Calculated properties

At the r2SCAN meta-GGA level, an O atom (bonded to 1 In, 1 Ga and 1 Zn; to 1 In, 2 Ga and 1 Zn without the defect; 1.81 Å from the defect) at interstitial H (charge +1; as a hydroxyl; nearest metals Zn at 2.2 Å, Zn at 2.4 Å, In at 2.5 Å, Ga at 2.7 Å and Ga at 2.8 Å) in a-InGaZnO4 (remark: not checked against measurements; a learned potential made the glass; without the cell's charged background, about 0.2 eV higher per unit of positive charge; with the core hole its sign may differ) shows an initial-state chemical shift of the O 1s binding energy from its mean in the defect-free film of -0.12 eV and an initial-state O 1s core-level shift (CLS) from the same atom's binding energy in the pristine structure of -0.31 eV.